Calculated properties

Task: estimate the PBEsol result for GaLi2Se4Tl (space group I-4).
Answer: bulk modulus K 34 GPa

Task: estimate the PET-OMat-S (machine-learned potential) result for AgInMnSe3 (space group P1).
Answer: bulk modulus K 45 GPa

Task: estimate the HSE03 result for AuPd2Sc3 (space group P4/mmm).
Answer: bulk modulus K 115 GPa

Task: estimate the PET-OMAD-S (machine-learned potential) result for Nb3Se (space group Pm-3n).
Answer: bulk modulus K 160 GPa

Task: estimate the PBEsol result for ordered TaSi1.5Ge0.5C2 (space group I-4m2).
Answer: bulk modulus K 166 GPa

Task: estimate the PBEsol result for O2Sb2Se (space group I4/mmm).
Answer: bulk modulus K 95 GPa

Task: estimate the MACE-MPA-0+D3(BJ) (machine-learned potential) result for InKO2 (space group Pna21).
Answer: bulk modulus K 39 GPa

Q: What does HSE06 give for Co2LaSi (space group R-3m)?
A: The bulk modulus K is 111 GPa.

Measurements on HfO2 (PbCl2 type, Pnma) at ambient pressure find a bulk modulus of 340 GPa.
Q: What does r2SCAN give for HfO2 (space group P42/nmc) (at 5 GPa)?
A: The bulk modulus K is 231 GPa.

Q: What does PBEsol give for ordered Hf0.5Ti0.5RuO4 (space group Cmm2)?
A: The bulk modulus K is 257 GPa.

Task: estimate the rVV10 result for In6Te3Se2S (space group P1).
Answer: bulk modulus K 25 GPa

Task: estimate the r2SCAN result for GeMg4S5 (space group I4).
Answer: bulk modulus K 73 GPa

Q: What does PBEsol give for Cd4Mg2SSe3Te2 (space group P1)?
A: The bulk modulus K is 48 GPa.

Q: What does PBEsol give for Hf2N3W (space group Immm)?
A: The bulk modulus K is 310 GPa.

Q: What does LDA give for RhAl3 (space group Pm-3n)?
A: The bulk modulus K is 151 GPa.

Task: estimate the PBEsol result for Ba8Ni3Pt (space group R-3m).
Answer: bulk modulus K 14 GPa